{"compound": "A-gadolinium oxide", "method": "PBEsol+SOC", "magnetization M [Bohr magnetons per atom]": 2.78}
{"compound": "tetragonal FeGe2 (iron digermanide)", "space_group": "P4/mmm", "system": "AFM, alternating (001) planes", "method": "GGA-PBEsol", "magnetization M [Bohr magnetons per atom]": 0.00}
{"compound": "URhSn5", "space_group": "P4/mmm", "method": "HSE", "magnetization M [Bohr magnetons per atom]": 0.40}
{"compound": "Fe5Si", "space_group": "P-3m1", "system": "-1% biaxial strain in the (0001) plane", "method": "DFT-LDA", "magnetization M [Bohr magnetons per atom]": 1.40}